Calculated properties

Formula  Space group  Case  Functional  Remark  Result
SiH3SiHSiH3* on acac-precovered NiSi(111) (mixed Ni–Si termination, 1.9 acac ligands/nm²)  -  1.54 nm² cell, acac: acetylacetonate  rev-vdW-DF2  this method missed its lab check on clean surfaces  E_f (vs. SiH4(g), H2(g)) -0.96 eV
Al(N(CH3)2)(EtCp) adsorbed on Al-terminated NiAl(100)  -  -  r2SCAN+rVV10//rev-vdW-DF2  the same calculation in rev-vdW-DF2 missed its lab check; an adsorbate's ring lies on the surface, and has nearly left its metal  formation energy referenced to solid Al and gas-phase CH4, NH3 and H2 6.49 eV
Al(CH3)2 adsorbed on Al-terminated γ-TiAl(110) precovered with 17.5 F per nm²  -  1.37 nm² cell  optB88-vdW//rev-vdW-DF2  the same calculation in rev-vdW-DF2 missed its lab check on clean surfaces; the surface itself rearranges; the layer has a lower arrangement that the search missed; the search may have missed a lower arrangement of the layer; may include a further rebuilding of the surface  formation energy relative to Al(s), CH4(g) and H2(g) -0.28 eV
HCOO adsorbed on CH2CHCH2-precovered Ru(0001) with 2.9 CH2CHCH2 per nm²  -  supercell area of 1.02 nm²  optB88-vdW//rev-vdW-DF2  the same calculation in rev-vdW-DF2 missed its lab check on clean surfaces  formation energy referenced to gas-phase H2O, CH4 and H2 0.28 eV; coverage-induced change in adsorption energy from the clean surface (positive if weaker) -0.26 eV
niobium disilicide  P6222, hexagonal  neutral Vac_Si defect  PBEsol on r2SCAN geometries  not checked against measurements  formation energy relative to bulk Si 2.77 eV
near-interface H interstitial at coherently strained Al0.5Ga0.5N on GaN(0001)  -  6.3 Å into the Al0.5Ga0.5N from interface 1, the Ga face, (0001), of GaN against Al0.5Ga0.5N, bonded to 1 Ga + 1 N at charge +1, bonded to 2 Al + 1 Ga at charge -1, Fermi level at the VBM of GaN, against H2 molecules  HSE06  one site in one model; its depth differs with its charge; not checked against measurements  defect formation energy in charge state -1 4.89 eV
cyclo[C(O)CHCHCHCHCH](ads) on Rh(100)  -  -  optB88-vdW//rev-vdW-DF2  the same calculation in rev-vdW-DF2 missed its lab check  formation energy referenced to gas-phase H2O, CH4 and H2 4.50 eV
Ti(N(CH3)2)Cl2 adsorbed on Si-terminated C49-TiSi2(021) (axes a < c < b)  -  -  r2SCAN+rVV10//rev-vdW-DF2  the same calculation in rev-vdW-DF2 missed its lab check  formation energy with Ti(s), CH4(g), NH3(g), HCl(g) and H2(g) as reference species -2.76 eV
SiHI2 adsorbed on Si-terminated PtSi(011) (b < a < c) precovered with 6.3 I nm⁻²  -  supercell area of 1.58 nm²  r2SCAN+rVV10//rev-vdW-DF2  the same calculation in rev-vdW-DF2 missed its lab check on clean surfaces  formation energy referenced to gas-phase HI, SiH4 and H2 -1.20 eV; coverage-induced change in adsorption energy from the clean surface (positive if weaker) 1.66 eV
HCOO adsorbed on the Ir(111) surface with 1.2 preadsorbed EtCp ligands per nm²  -  supercell area of 1.61 nm²  rev-vdW-DF2  this method missed its lab check on clean surfaces  formation energy referenced to gas-phase H2O, CH4 and H2 1.05 eV
Mo3Si  Pm-3n  neutral Mo vacancy  r²SCAN  not checked against measurements  formation energy relative to bulk Mo 2.22 eV
V_As near the interface of coherently strained In0.5Ga0.5As on InP(001)  -  3.7 Å into the In0.5Ga0.5As from interface 1, at a site bonded to 2 Ga + 2 In, Fermi level at the VBM of In0.5Ga0.5As, against grey As  HISS  one site in one model; not checked against measurements  defect formation energy in charge state +3 2.51 eV; defect formation energy in charge state +2 2.74 eV; defect formation energy in charge state +1 2.39 eV; defect formation energy in charge state 0 3.39 eV; defect formation energy in charge state -2 5.76 eV
zinc substituting for hafnium near the interface of amorphous HfO2 on amorphous InGaZnO4  -  depth 2.6 Å in a-HfO2 from interface 2, CN(O) = 6, EF at the a-InGaZnO4 VBM, chemical potentials from hcp Zn and hcp Hf  HSE06  one site in one model; includes a wider rearrangement of the stack; a hybrid's energy for a metal is a doubtful reference; not checked against measurements  defect formation energy in charge state 0 8.96 eV
SiH3 adsorbed on Si-terminated IrSi(011) (axes b < a < c) precovered with 8.9 Cl per nm²  -  1.57 nm² cell  rev-vdW-DF2  this method missed its lab check on clean surfaces  E_f (vs. SiH4(g), H2(g)) -1.20 eV
Al(C2H5)3I on θ-CuAl2(101), Al/Cu termination  -  -  r2SCAN+rVV10//rev-vdW-DF2  the same calculation in rev-vdW-DF2 missed its lab check  formation energy referenced to solid Al and gas-phase CH4, HI and H2 2.16 eV
CH2CHCH2 adsorbed on Ni-terminated δ-Ni2Si(100) (axes b < a < c) precovered with 5.7 SiCl per nm²  -  1.05 nm² cell  r2SCAN+rVV10//rev-vdW-DF2  the same calculation in rev-vdW-DF2 missed its lab check on clean surfaces; the layer rearranges into a higher form than its reference, and a lower one may exist  E_f (vs. CH4(g), H2(g)) 2.77 eV; coverage-induced change in adsorption energy from the clean surface (positive if weaker) 0.60 eV
interstitial H in amorphous In-Nb oxide (In:Nb = 5:1)  -  mean over sites, Fermi level at the conduction band minimum, against ½H2  DD-PBE0  a learned potential made the glass; not checked against measurements; single trapped electrons weren't searched, and may be lower in hybrids  formation energy in charge state +1 -0.34 eV; formation energy of the defect with charge -1 (non-hydride configurations excluded at charge -1) 0.67 eV
SiBrCl on Si-terminated Mo5Si3(110)  -  -  optB88-vdW//rev-vdW-DF2  the same calculation in rev-vdW-DF2 missed its lab check  formation energy (gas-phase reference states: HCl, SiH4, HBr, H2) -2.85 eV
CH2 on Mo(110) in the presence of preadsorbed acac (2.3 ligands/nm²)  -  1.75 nm² cell, acac: acetylacetonate  rev-vdW-DF2  this method missed its lab check on clean surfaces; the layer rearranges into a lower form than its reference  E_f (vs. CH4(g), H2(g)) 0.45 eV
SiBrCH3 adsorbed on the ScSi (010) face terminated by scandium and silicon (c axis shortest, b axis longest)  -  -  optB88-vdW//rev-vdW-DF2  the same calculation in rev-vdW-DF2 missed its lab check; some starts fell apart, so it may be short-lived  formation energy (gas-phase reference states: CH4, SiH4, HBr, H2) -0.26 eV
CH2CHC on η2-CuAl(001), Al/Cu termination, axes chosen so that b < c < a  -  -  optB88-vdW//rev-vdW-DF2  the same calculation in rev-vdW-DF2 missed its lab check  E_f (vs. CH4(g), H2(g)) 3.57 eV
NH on the mixed aluminum/ruthenium-terminated RuAl (110) surface  -  -  optB88-vdW//rev-vdW-DF2  the same calculation in rev-vdW-DF2 missed its lab check  E_f (vs. NH3(g), H2(g)) -0.60 eV
N on O's site in amorphous Ga-Zn oxide (Ga:Zn = 1:1)  -  at an O site originally bonded to Ga at 1.85 Å, Ga at 1.89 Å, Zn at 2.12 Å, Zn at 2.25 Å, Fermi level at the conduction band minimum, against ½N2 and ½O2  HSE06  a learned potential made the glass; not checked against measurements, and a related check on crystals missed; a single hole may be bound too weakly; one site in one model  formation energy in charge state 0 4.73 eV
Ru(CH3C(CH)C(CH2)CH3) adsorbed on Ru/Si-terminated CsCl-type RuSi(110) precovered with 14.4 Si per nm²  -  supercell area of 0.97 nm²  RPBE//rev-vdW-DF2  the same calculation in rev-vdW-DF2 missed its lab check on clean surfaces; the surface itself rearranges; an adsorbed state may be short-lived  formation energy relative to Ru(s), CH4(g) and H2(g) 6.12 eV